Calculated properties

Q: What does PBE0-D3(BJ)//ωB97X-D3(BJ) give for the dissociative attachment process e + TiBr3 → Br + TiBr2⁻ in the gas phase (remark: not checked against measurements; a ground state's spin is unsure)?
A: The 0 K thermochemical threshold energy is 2.27 eV.